First-principles data

Calculations on a 2D sheet of rucklidgeite (PbBi$_2$Te$_4$) (R-3m) (number of layers: 1) with rev-vdW-DF2 yield a cleavage energy of 0.3 J/m2. With r2SCAN+D3(BJ)-ATM, we obtain for a 2D sheet of Hf1 S8 Sn2 Zr1 (Pm) (number of layers: 1) a cleavage energy of 0.2 J/m2. With MACE-MPA-0+D3(BJ) (machine-learned potential), we obtain for a 2D sheet of Cl2 N2 Ti1 Zr1 (Pmm2) (number of layers: 1) a cleavage energy of 0.3 J/m2. With PBE+D3(BJ), we obtain for a 2D sheet of S2 W1 (P6$_3$/mmc) (number of layers: 4) a cleavage energy of 0.6 J/m2. With r2SCAN+rVV10, we obtain for a 2D sheet of Nb1 S1 Se1 (R3m) (number of layers: 1) a cleavage energy of 0.4 J/m2. With DFT (LDA), we obtain for a 2D sheet of B1 N1 (P-6m2) (number of layers: 4) a cleavage energy of 0.2 J/m2. With optB88-vdW, we obtain for a sheet of 24H-CdI2 (P3m1) (3 layers) a cleavage energy of 0.3 J/m2. With PBE+D3(BJ), we obtain for a 2D sheet of Bi1 Sb1 Te3 (R3m) (number of layers: 2) a cleavage energy of 0.5 J/m2. With PET-MAD-S 1.6+D3(BJ) (machine-learned potential), we obtain for a 2D sheet of ordered SnS$_{1.5}$Se$_{0.5}$ (Pmc2$_1$) (number of layers: 1) a cleavage energy of 0.3 J/m2. With PBE+D3(BJ), we obtain for a 2D sheet of C1 O2 Ti2 (I-4m2) (number of layers: 1) a cleavage energy of 0.6 J/m2. With r2SCAN+rVV10, we obtain for a sheet of β-PbO (Pbcm) (2 layers) a cleavage energy of 0.4 J/m2. With PBE+D3(BJ), we obtain for a 2D sheet of ordered W$_{0.5}$Mo$_{0.5}$O$_2$ (Cm) (number of layers: 2) a cleavage energy of 0.5 J/m2.